Task: estimate the GGA-PBEsol result for a neutral Pd-on-Fe antisite in FePd7 [Fm-3m] (32-atom cell).
Answer: N(E) within ~0.4 eV of EF 1.306 states/eV per atom, spin polarization near the Fermi level -22.25 %, total spin moment per cell 19.82 μB and largest atomic spin magnetic moment 3.397 μB

Task: estimate the GGA-PBEsol result for a neutral Pt-on-Te antisite defect in Sc6PtTe2 [#157] (vs. pure elements, 27 atoms/cell).
Answer: formation enthalpy 0.80 eV

Q: What does GGA-PBEsol give for Se incorporated on the P sublattice (next to 1 Al and 3 Ga) in Ga4AlP2Sb3 [#8] (1 out of 6) (remark: doubtful: it includes the strain energy of another functional's geometry)?
A: The energy of substitution is -0.01 eV.

Q: What does r²SCAN give for the (010) face of LaYS3 (lanthanum yttrium sulfide) [#11] (film 11.9 angstroms in thickness)?
A: The valence band maximum below the vacuum level is 5.45 eV.